Computed values

Within r2SCAN meta-GGA, the (111) surface of ScPd [Pm-3m] is found to have a surface energy γ of 1.5 J m-2.
The (021) surface of Hf3CSb [Cmcm] was studied in r2SCAN meta-GGA, where its surface energy γ equals 1.9 J m-2.
The (001) surface of Sr2PtGa [Amm2] was studied in r2SCAN+rVV10, where its surface energy γ equals 0.5 J m-2.
Within r2SCAN+rVV10, Ag2CuAsS4(032) surface [No. 7] (remark: perhaps lowered by a distortion) is found to have a surface energy γ of 0.4 J m-2.
Within r2SCAN meta-GGA, NaZn2GaTe4(102) surface [No. 121] is found to have a surface energy γ of 0.2 J m-2.
Within r2SCAN meta-GGA, Zr6MnZn5(101) surface [No. 123] is found to have a surface energy γ of 1.9 J m-2.
Within r2SCAN+rVV10, InSnS3(0001) surface [No. 148] is found to have a surface energy γ of 0.2 J m-2.
Zn2NCl(110) surface [No. 33] was studied in r2SCAN meta-GGA, where its surface energy γ equals 0.7 J m-2.